At the LDA level, the (010) surface of La2Co2Ge2N [C2/m] (9.8 Å film) shows a workfunction of 3.82 eV.
At the PBEsol level, a (1 1 0) slab of Au2Ba3Ge4 [C2/m, #12] (8.3 Å thick) shows a workfunction of 3.16 eV.